| Crystal | Space group | Case | Theory | Remark | γ_surf [J/m²] |
|---|---|---|---|---|---|
| (010) Al5 Co6 Nb1 surface | Cmmm, no. 65 | d_slab = 6.1 Å | PBEsol | - | 2.2 |
| (10-10) Co1 Zn1 Zr1 surface | P-62m, no. 189 | d_slab = 5.9 Å | rVV10 | doubtful: it includes the strain energy of another functional's geometry | 2.1 |
| (100) Ir1 La1 Sn3 surface | I4mm, no. 107 | d_slab = 7.1 Å | r2SCAN+SOC | - | 0.8 |
| Mg4CuIn | C2/c | (010) surface, 12.4 Å film | HSE06 | doubtful: it includes the strain energy of another functional's geometry | 0.6 |
| (001) Co2 Ni1 surface | I4₁/amd, no. 141 | d_slab = 5.2 Å | PBEsol+SOC | - | 2.8 |
| Ga5As2Sb3 | I-4m2 | (100) surface, 8.4 Å film | r2SCAN+rVV10 | - | 0.7 |
| Al3PAs2 | Imm2 | (010) surface, 6.0 Å film | WC | - | 0.9 |
| (10-10) As2 Ga3 Sb1 surface | P31m, no. 157 | d_slab = 12.3 Å | PBEsol | - | 0.5 |
| Sc2PdZn6 | C2/m | (110) surface, 9.5 Å film | PBEsol | - | 1.3 |
| (100) Al2 As1 Ga4 Sb5 surface | C2, no. 5 | d_slab = 12.8 Å | PBEsol | - | 0.6 |
| GdRu2B2 | Fddd | (010) surface, 4.4 Å film | optPBE-vdW | doubtful: it includes the strain energy of another functional's geometry | 1.9 |
| (001) Ba2 O4 Ta1 surface | I4/mmm, no. 139 | d_slab = 19.9 Å | HSE06 | doubtful: it includes the strain energy of another functional's geometry | 0.3 |
| ScCu4P2 | R-3m | (11-20) surface, 5.9 Å film | HSEsol | doubtful: it includes the strain energy of another functional's geometry | 1.4 |
| (10-11) Al6 La2 Pt1 Si4 surface | R-3m, no. 166 | d_slab = 3.6 Å | HSE06 | doubtful: it includes the strain energy of another functional's geometry | 1.2 |
| (10-10) Co3 Fe2 Ga1 surface | P-3m1, no. 164 | d_slab = 3.4 Å | PBEsol | - | 2.7 |
| Ta10W | C2/m | (100) surface, 11.7 Å film | HSE06 | doubtful: it includes the strain energy of another functional's geometry | 2.9 |
| CrRh | P4/mmm | (110) surface, 5.5 Å film | BLYP | doubtful: it includes the strain energy of another functional's geometry | 1.8 |
| Pd5Sn | Cmmm | (100) surface, 8.0 Å film | LDA | doubtful: it includes the strain energy of another functional's geometry | 1.8 |
| MgZrCo | Cmcm | (110) surface, 12.4 Å film | vdW-DF-cx | - | 2.0 |
| (11-20) Al3 Cu2 surface | P-3m1, no. 164 | d_slab = 6.1 Å | r²SCAN | - | 1.1 |
| CoPTe | Pmn21 | (100) surface, 7.2 Å film | r²SCAN | - | 1.1 |
| (100) Pb2 S3 Sn2 Te1 surface | P-1, no. 2 | d_slab = 20.7 Å | PET-OMAD-S (machine-learned potential) | doubtful: the cells may differ in a second way, such as a distortion that only some of them made, so their differences needn't come from the stated change | 0.4 |
| (11-20) Pb4 S4 Sn1 Te1 surface | R3m, no. 160 | d_slab = 6.3 Å | LDA | doubtful: it includes the strain energy of another functional's geometry | 0.6 |
| (110) Ag2 In1 Mg1 surface | Fm-3m, no. 225 | d_slab = 4.7 Å | PBEsol | - | 0.8 |
| (110) Ca1 Pt2 Y1 surface | Fm-3m, no. 225 | d_slab = 7.3 Å | PBEsol | - | 1.1 |
| (101) Cu4 Ru1 Y5 surface | P4/mmm, no. 123 | d_slab = 10.0 Å | PBEsol | - | 1.6 |
| (11-20) Cd1 Pb3 S2 Se2 surface | R-3m, no. 166 | d_slab = 6.2 Å | PBEsol | - | 0.5 |
| (010) Al1 Ga1 S1 Se2 surface | Cc, no. 9 | d_slab = 5.7 Å | PBEsol+D3(BJ) | doubtful: it includes the strain energy of another functional's geometry | 0.6 |
| RbNaS | P4/nmm | (100) surface, 11.6 Å film | SCAN | doubtful: it includes the strain energy of another functional's geometry | 0.4 |
| IrPTe | P213 | (001) surface, 15.1 Å film | HSE06 | - | 1.3 |
| (100) Te4 V1 surface | P4/mcc, no. 124 | d_slab = 19.1 Å | HISS+SOC | doubtful: it includes the strain energy of another functional's geometry | 0.0 |
| La2RhSn4 | Amm2 | (010) surface, 4.6 Å film | optB88-vdW | doubtful: it includes the strain energy of another functional's geometry | 0.9 |